DFT results

When a defect pair of a sodium atom occupying a magnesium lattice site and a boron atom occupying a magnesium lattice site (Na_Mg–B_Mg) in rock-salt MgO (charge -1, spin 1/2, about Cs symmetry, nucleus: Na with 6 O at 2.17 to 2.23 Å and 1 B at 2.56 Å, part of the defect, 2.56 Å from the atom with the most spin) is calculated with PBEsol on HSE06 geometries (remark: the isotropic part lacks core polarization), the isotropic ²³Na HFCC is 16.5 MHz and the anisotropic ²³Na hyperfine constant b (A∥ = a + 2b) is 0.45 MHz.
We ran DD-PBE0 on HSE06 geometries on Mg on Si's site next to interstitial Na in α-quartz SiO2 [P3221] (charge 0, spin 1/2, about C1 symmetry, nucleus: Na with 6 O at 2.19 to 2.46 Å, part of the defect, 2.46 Å from the atom with the most spin) (remark: the isotropic part lacks core polarization) and found that its isotropic ²³Na HFCC is -2.92 MHz and its anisotropic ²³Na hyperfine constant b (A∥ = a + 2b) is 0.60 MHz.